{"formula": "In2BrCl", "sg": "#6", "xc": "PET-OMAD-S (machine-learned potential)", "remark": "doubtful: the cell and its end members may not have kept one structure", "mixing energy relative to InBr and InCl in the Cmcm structure [meV per atom]": 5.806}